Measurements on Mg3TeO6 (rhombohedral Mg3TeO6 type, R-3) find a density of 4.47 g/cm³ (X-ray density). According to r2SCAN meta-GGA, Mg₃TeO₆ (P2₁/c) has a mass per unit volume of 4.76 g/cm3 and a cohesive energy (E_coh) of 4.73 eV/atom.
At the r2SCAN meta-GGA level, Al₇Ge₈SbO₂₈ (P1) (gap: HSE06, wavelength: 589, thickness: 500) shows a calculated Kane energy at the minimum direct band gap of 0.06 eV.
At the r²SCAN+rVV10 level, In₁₆Cd₇HfGe₈As₃₂ (I4̄2m) (remark: the magnetic order is undecided) shows a magnetic moment per atom of 0.02 μB/atom.
At the r²SCAN+rVV10 level, Ba9In4H (I4/m) shows a bulk modulus B of 19 GPa.
According to r2SCAN meta-GGA, a (112̄1) slab of Pt₅Ba (P6/mmm) has a surface energy per unit area of 1.47 J m⁻².
According to HSE06 hybrid DFT, ZnInAsTe (Pmn21) has a volume of 28.8 Å^3/atom.
At the r2SCAN meta-GGA level, a (310) slab of AuSi (Cmcm) shows a surface energy per unit area of 0.73 J m⁻².
According to r2SCAN meta-GGA, the neutral Sn vacancy (V(Sn)) in SnPdHo (Pnma) (remark: 4f moments left out) has a net magnetic moment of the vacancy supercell relative to the pristine supercell of 0.00 μ_B.
At the r2SCAN meta-GGA level, CaYIn (P63/mmc) shows a magnetic moment per atom of 0.00 μB/atom.
At the r2SCAN meta-GGA level, Al₂Ru (I4/mmm) shows a bulk modulus B of 185 GPa.
According to r²SCAN+rVV10, a (130) slab of ZrGe₂ (Cmcm) has a surface energy per unit area of 1.53 J m⁻².
According to r²SCAN+rVV10, the (101) surface of Ga2SiSe (I-42d) (remark: may be polar) has a surface energy per unit area of 0.98 J m⁻².
According to HSE06+D3, Na2InAlS4 (I-4) has a calculated smallest valence-to-conduction band separation at the same k-point of 3.89 eV, a calculated band gap including spin-orbit coupling of 3.89 eV, a mass per unit volume of 2.84 g/cm3 and an energy relative to the most stable decomposition products of 60 meV per atom.
According to HSE06 hybrid DFT, RbPO₃ (Pnma) has a magnetic moment per atom of 0.00 μB/atom.
At the r²SCAN+rVV10 level, a (105) slab of La₂GeS (I4₁/amd) shows a surface energy per unit area of 1.02 J m⁻².
At the r2SCAN meta-GGA level, W₂O₅ (Cmmm) shows a volume of 13.2 Å^3/atom.